{"formula": "CrPt2CoO4", "sg": "P-1", "case": "+0.8% biaxial strain in the (010) plane", "xc": "PBEsol", "remark": "doubtful", "energy relative to the unstrained cell [meV/atom]": 1.785}
{"formula": "Pb4SnSe5", "sg": "I4/mmm", "case": "shear strain of +0.75% between the [100] and [001] directions", "xc": "PBEsol", "energy relative to the unstrained cell [meV/atom]": 0.081, "shear stress [GPa]": 0.123}